Within RPBE, a 2D sheet of In2Ga2SSe3 (remark: doubtful) is found to have a hole conductivity effective mass (directional harmonic mean) of 2.663 m0.

Within DFT (PBE), Sr2ZrTiO6 [#127] (remark: doubtful) is found to have a hole conductivity effective mass (directional harmonic mean) of 1.775 m0.

TiSi3C4 [#156] was studied in DFT (PBE), where its hole conductivity effective mass (directional harmonic mean) equals 0.601 m0.

Within DFT (PBE), HfTiV2O8 [#8] (remark: doubtful: the gap is so narrow that the bands may be inverted) is found to have a hole conductivity effective mass (directional harmonic mean) of 2.726 m0.